| Compound | Case | Theory | Remark | Lowest segregation energy relative to an interstitial site in bulk NiAl (negative = favored) [eV] |
|---|---|---|---|---|
| C at an interstitial site of the Σ5 (210)[001] symmetrical tilt boundary in CsCl-structured NiAl | one impurity atom per 0.73 nm² | r2SCAN | not checked against measurements | -1.97 |